We ran DFT-PBEsol on RuCu$_3$ [Cmmm] (on the lattice of CoCu3) (remark: doubtful) and found that its density of states within about 0.2 eV of the Fermi level is 0.383 states/eV per atom.
When Rh$_3$Co$_7$ [P3m1] (-2% biaxial strain in the (0001) plane) is calculated with DFT (LDA), the density of states within about 0.2 eV of the Fermi level is 1.124 states/eV per atom, the spin polarisation near the Fermi level is -13.44 % and the largest spin moment on one atom is 1.642 μB.
We ran DFT-PBEsol on BaNb$_3$O$_6$ [R3m] (-0.5% uniaxial strain along [0001]) and found that its density of states within about 0.2 eV of the Fermi level is 0.340 states/eV per atom, its energy relative to the unstrained cell is 0.398 meV/atom and its uniaxial stress, positive in tension is -1.936 GPa.
We ran revTPSS on Ni2In-type Mn$_2$Sn (remark: doubtful) and found that its density of states within about 0.2 eV of the Fermi level is 0.540 states/eV per atom.
When WIrO$_6$ [P4/mmm] (+1.2% uniaxial strain along [001]) is calculated with DFT-PBE, the density of states within about 0.2 eV of the Fermi level is 0.396 states/eV per atom.
When KFe$_2$As$_2$ [I4/mmm] is calculated with SCAN (remark: doubtful: it relaxed to a cell whose proportions differ from the given one's by over 8%), the density of states within about 0.2 eV of the Fermi level is 0.431 states/eV per atom, the spin polarisation near the Fermi level is 39.69 % and the largest spin moment on one atom is 1.838 μB.
When CsGaRe$_2$O$_6$ [P4/mmm] is calculated with DFT-PBE, the density of states within about 0.2 eV of the Fermi level is 0.545 states/eV per atom.
We ran optB88-vdW on WMoN$_2$ [P$\bar{6}$m2] (+1.2% shear strain between [1-100] and [0001]) and found that its density of states within about 0.2 eV of the Fermi level is 0.435 states/eV per atom.
We ran DFT-PBE on NbMoN2 [P3m1] and found that its density of states within about 0.2 eV of the Fermi level is 0.604 states/eV per atom and its mean Fermi velocity is 3.099 10⁵ m/s.
When Pb3Si [R3m] is calculated with DFT (LDA), the density of states within about 0.2 eV of the Fermi level is 0.296 states/eV per atom.
When MoGe [P213] is calculated with DFT-PBEsol, the density of states within about 0.2 eV of the Fermi level is 0.730 states/eV per atom.
We ran DFT (LDA) on MoOS [P4/nmm] and found that its density of states within about 0.2 eV of the Fermi level is 0.519 states/eV per atom.